{"compound": "NiPt₆Cu₅", "space_group": "No. 10", "method": "r²SCAN", "number of electrons in occupied 3d states per Ni atom": 8.6, "occupied Ni 3d band center relative to the Fermi level [eV]": -2.25, "number of electrons in occupied 5d states per Pt atom": 9.1, "occupied Pt 5d band center relative to the Fermi level [eV]": -3.14, "number of electrons in occupied 3d states per Cu atom": 9.7, "occupied Cu 3d band center relative to the Fermi level [eV]": -2.39}
{"compound": "Ca₂Pt₃ZnSi₄", "space_group": "No. 115", "method": "r²SCAN", "L* (CIELAB colour)": 80, "CIELAB a*": 3, "CIELAB b*": 15, "C* (CIELAB color)": 15}